First-principles data

Q: What does DFT-PBE give for the (100) surface of Al2SeS (space group Pmn21) (9.4 Å film)?
A: The electron affinity (EA) is 4.13 eV.

Experimentally, Si3N4 (amorphous) has an electron affinity of 2.1 eV.
Q: What does DFT-PBEsol give for the (0001) surface of beta-Si3N4 (space group P63/m) (5.9 Å film)?
A: The electron affinity (EA) is 4.04 eV.